MACE-MPA-0 (machine-learned potential) gives Al_Si in Co7Y3Si2 (No. 12) (1 of 6 replaced) a substitution energy of 0.8 eV.
MS2 gives Ir substituting for Te (3-fold site) in Ga2Te5 (I4/m) (1 in 20) (remark: doubtful: it includes the strain energy of another functional's geometry) a substitution energy of 2.6 eV.
DFT-PBEsol predicts that Hf_Zn in spinel Ga2ZnO4 (1 of 8 replaced) (remark: doubtful) has a substitution energy of -0.7 eV.
HSE06+D3(BJ) predicts that P_S (site 1 of 7) in V2Mo2S7Se (No. 1) (1 of 14 replaced) has a substitution energy of 1.8 eV.
DFT-r2SCAN predicts that Ag substituting for Cu in CuHfP2 (P4/nmm) (1 in 8) has a substitution energy of 1.0 eV.
r2SCAN+D3(BJ) gives As substituting for S (site 6 of 6) in NbSnS3Se (P3m1) (1 in 18) a substitution energy of 1.5 eV.
AM05 predicts that Te_Se (next to 1 Se) in LaSe2 (No. 14) (1 of 16 replaced) (remark: doubtful: it includes the strain energy of another functional's geometry) has a substitution energy of 0.6 eV.
PET-OMat-S (machine-learned potential) gives Te_S in Be2SSe (No. 115) (1 of 16 replaced) a substitution energy of 1.8 eV.
DFT-HSE06 gives As_Sn in GeSi3C3Sn (No. 6) (1 of 4 replaced) (remark: doubtful: it includes the strain energy of another functional's geometry) a substitution energy of 0.9 eV.
DFT-PBEsol gives Ga_Al in Al2LaBaGe2 (No. 164) (1 of 8 replaced) a substitution energy of -0.2 eV.
DFT-PBEsol predicts that B_C (site 1 of 2) in Hf5C4O (No. 12) (1 of 12 replaced) has a substitution energy of 1.0 eV.
mBEEF predicts that Ti_Hf in HfSe (No. 109) (1 of 18 replaced) (remark: doubtful: it includes the strain energy of another functional's geometry) has a substitution energy of 0.1 eV.
r2SCAN+D3(BJ)-ATM predicts that a vanadium substitutional on silicon (site 1 of 3) in GeSi5C5Sn (No. 143) (1 of 15 replaced) (remark: doubtful: it includes the strain energy of another functional's geometry) has a substitution energy of 1.4 eV.
r2SCAN+rVV10 gives Cr_Mo in MoWTaTi (No. 216) (1 of 8 replaced) a substitution energy of 0.3 eV.
DFT-HSE06 gives Pt_Fe in FeLa2LiO6 (No. 148) (1 of 4 replaced) (remark: not the ground state) a substitution energy of 2.9 eV.
r2SCAN+D4 predicts that As_Se (next to 2 Cd and 2 Zn) in ZnCd2Se3 (No. 44) (1 of 15 replaced) has a substitution energy of 2.2 eV.